DFT results

The Sn$_{Hf}$–Sn$_{Hf}$ center in monoclinic hafnium(IV) oxide (charge +1, spin 1/2, about C1 symmetry, nucleus: Sn with 7 O at 2.03 to 2.36 Å, part of the defect, 2.17 Å from the atom with the most spin) was studied in r²SCAN on HSE06 geometries, where its spin-up minus spin-down electron count in the atom's Voronoi cell equals -0.006 electrons.